First-principles data

With r2SCAN+D3(BJ), we obtain for a substitutional Sb impurity at the Os site in osmium(IV) chloride in No. 65 (substituted fraction x = 1/6) an energy of substitution of -1.0 eV.
With BLYP, we obtain for a substitutional In impurity at the Au site in AuBaGe in No. 198 (substituted fraction x = 1/8) (remark: doubtful: it includes the strain energy of another functional's geometry) an energy of substitution of 0.7 eV.
Calculations on a substitutional P impurity at the C site (3-fold site) in C3Cr2Y2 in No. 12 (substituted fraction x = 1/12) with DFT (PBEsol) yield an energy of substitution of -0.8 eV.
With MS-B86bl, we obtain for a substitutional Ca impurity at the Sn site in stannite copper zinc tin selenide (substituted fraction x = 1/4) (remark: doubtful: it includes the strain energy of another functional's geometry) an energy of substitution of -1.6 eV.
Calculations on a substitutional Al impurity at the Ni site (8-fold site) in Ni5Si3 in No. 193 (substituted fraction x = 1/20) with HSE06 hybrid DFT yield an energy of substitution of 1.3 eV.
With HSE06 hybrid DFT, we obtain for a substitutional Sb impurity at the Ca site in β-calcium tetraborate (substituted fraction x = 1/4) an energy of substitution of 7.8 eV.
With SevenNet-0 (machine-learned potential), we obtain for a substitutional Ca impurity at the Y site in Mg2Pd3Y in No. 123 (substituted fraction x = 1/4) an energy of substitution of 0.3 eV.
Calculations on a substitutional Ta impurity at the vanadium site in Mo2S4V in No. 2 (substituted fraction x = 1/4) with r2SCAN meta-GGA (remark: doubtful: it includes the strain energy of another functional's geometry) yield an energy of substitution of 1.0 eV.